Calculated properties

With MS-B86bl, we obtain for cubic Cu3N (+1.6% biaxial strain in the (110) plane) a strain energy E_s of 1.324 meV per atom and an average in-plane stress (tensile positive) of 1.683 GPa.